First-principles data

Q: What does DFT (LDA) give for ScAsO3 (R3m)?
A: The Θ_D (elastic) is 399.6 K.

Q: What does DFT-PBEsol give for Sr4CaO5 (I4/m)?
A: The Θ_D (elastic) is 469.9 K.

Task: estimate the DFT-PBEsol result for Lu9ZnGa2 (Cmmm).
Answer: Θ_D (elastic) 218.3 K

Task: estimate the WC result for tetragonal ordered Sr0.8Ba0.2S (I4/mmm).
Answer: Θ_D (elastic) 318.3 K

Task: estimate the DFT-PBEsol result for orthorhombic Hg3SnSe3Te (Amm2).
Answer: Θ_D (elastic) 184.2 K

Task: estimate the DFT-r2SCAN result for orthorhombic Sc4SbTe3 (Pmm2).
Answer: Θ_D (elastic) 302.1 K

Task: estimate the DFT-PBEsol result for monoclinic Sc5Sn4 (C2/m).
Answer: Θ_D (elastic) 311.1 K

Q: What does DFT-r2SCAN give for Ti4CrN4 (I4/m)?
A: The Θ_D (elastic) is 807.6 K.